DFT-r2SCAN run on Mg2ZrO4 (space group I-42d), N substituting for O, 6.25% N finished: net spin magnetization integrated over the cell = 1 μ_B, max. atomic spin moment ms = 0.640 μ_B
DFT-r2SCAN run on In3As2Sb (space group P1), neutral As-on-Sb antisite defect (site 2 of 2), 24-atom cell finished: average outward breathing displacement of the defect's nearest neighbours = -0.118 Å, maximum atomic displacement in the host lattice = 0.166 Å
SCAN run on Hg3Bi2S2Cl8 (space group C2/m) finished: CBM effective mass = 1.47 m0
DFT-PBE run on rhombohedral BiFeO3 (space group R3c), neutral O interstitial, 30-atom cell finished: maximum atomic displacement in the host lattice = 0.870 Å
PET-OMAD-S (machine-learned potential) run on YScGaAlN4 (space group P2/m) finished: formation enthalpy = -1.16 eV/atom
DFT-PBEsol run on (010) WNbO4 surface (space group Cmmm), 14.1 Å film finished: workfunction = 4.91 eV
DFT-r2SCAN run on (11-20) Ga2AlPAs2 surface (space group P3m1), 4.0 Å film finished: E_vac − E_CBM = 3.62 eV
PW91 run on Cu3Au5 (space group I4/mmm) finished: mean density of states in a window of roughly ±0.4 eV centred on EF = 0.276 states/eV per atom
PBEsol+D3(BJ) run on (11-20) RbLaF4 surface (space group R-3m), 4.2 Å film finished: calculated min. direct gap = 6.410 eV
PET-OMat-S+D3(BJ) (machine-learned potential) run on ordered Sn0.5Ge0.5O2 (space group Cmmm) finished: volume = 11.0 A^3/atom
DFT-PBEsol run on CoNi2Al3 (space group P-3m1), neutral Ni vacancy, 36-atom cell, from the pure elements finished: formation energy = 1.06 eV
MS2 run on TiNbGe4 (space group F222) finished: mean density of states in a window of roughly ±0.4 eV centred on EF = 0.345 states/eV per atom